We ran LDA (VWN) on orthorhombic CoRhFe2 in Cmcm, orthorhombic and found that its DOS within ~0.2 eV of EF is 0.982 states/eV per atom, its spin polarisation near the Fermi level is -72.20 % and its largest single-site spin moment (m_max) is 2.906 Bohr magnetons.
When a (001)-oriented surface of monoclinic CrF2 in P2_1/c, monoclinic (9.4 Å film) is calculated with DFT (PBEsol), the largest single-site spin moment (m_max) is 3.079 Bohr magnetons.
When a (10-10)-oriented surface of hexagonal close-packed Ni (6.4 Å film) is calculated with vdW-DF-cx, the DOS within ~0.2 eV of EF is 1.937 states/eV per atom, the spin polarisation near the Fermi level is -83.91 % and the largest single-site spin moment (m_max) is 0.697 Bohr magnetons.
We ran PBE+D3(BJ) on a sheet of monoclinic InBi2SbTe6 in Cm, monoclinic (1 layer) and found that its heat of formation is -0.11 eV per atom.
When Ru in Cmcm is calculated with PW91, the DOS within ~0.4 eV of EF is 0.811 states/eV per atom.
We ran DFT (PBE) on the (11-20) surface of MgTiNi2Bi2 in R3m (8.6 Å film) and found that its E_surf is 1.09 J/m².
We ran RPBE on Mg_Na in cubic In3SrNaP4 in P-43m, cubic (1 in 4) (remark: doubtful: it includes the strain energy of another functional's geometry) and found that its ΔE_sub is -1.01 eV.
When Na_K in cubic NbTaK2O6 in Fm-3m, cubic (1 in 8) is calculated with DFT (PBEsol) (remark: doubtful: the cell's symmetry or starting geometry may have kept it from a lower structure), the ΔE_sub is 0.28 eV.